compound  case  functional  remark  result
amorphous SiO$_{2}$ surface with an OH density of 4.1 nm⁻²  reaction O-SiHCl2* + H2O → O-SiHCl(OH)* + HCl (co-reactant's ligand exchange; following O-H* + SiHCl3 → O-SiHCl2* + HCl; the grafted Si is bonded to one O of the surface), 1.45 nm² cell  rev-vdW-DF2//r2SCAN+rVV10  not checked against measurements; one patch of a glass that a learned potential made  binding energy before reaction (negative if bound) -0.52 eV; ΔE$_{rxn}$ from the separated reactants to the separated products -0.25 eV; overall reaction energy at the best site found, separated reactants to separated products -0.26 eV; energy of the adsorbed products relative to the separated reactants, before desorption -0.60 eV; E$_{des}$ of the gaseous product 0.35 eV
Si(100)-(2×1), with one H on each dimer atom  etch step (*Si)2(*SiH)SiCl + H2O(g) → (*Si)2SiCl(OH) + *SiH2 (H2O breaking the Si-Si dimer bond), 1.18 nm² cell  r2SCAN+rVV10  not checked against measurements  binding energy of the reactant to the surface (negative if bound) -0.26 eV; relative energy of the product (separated reactants = 0) -0.89 eV
β-Si$_{3}$N$_{4}$(0001) surface with 6.0 NH$_{2}$/nm² and 6.0 NH/nm²  reaction N-SiH2(NHtBu)* + NH3 → N-SiH2(NH2)* + tBuNH2 (co-reactant's ligand exchange; following N-H* + SiH2(NHtBu)2 → N-SiH2(NHtBu)* + tBuNH2; the grafted Si is bonded to one NH of the surface), 1.50 nm² cell  ωB97M-V//r2SCAN+rVV10  not checked against measurements  binding energy before reaction (negative if bound) -0.36 eV; ΔE$_{rxn}$ from the separated reactants to the separated products 0.12 eV; energy of the adsorbed products relative to the separated reactants, before desorption -0.44 eV; E$_{des}$ of the gaseous product 0.56 eV
2×1-reconstructed Si(001), otherwise H-terminated  reaction AsH3(g) → AsH2* + H* (dissociative adsorption) at the two atoms of one dimer (bare Ge and bare Ge), 2.36 nm² cell  ωB97M-V//r2SCAN+rVV10  not checked against measurements  binding energy before reaction (negative if bound) -0.81 eV; product energy referenced to the separated reactants -2.13 eV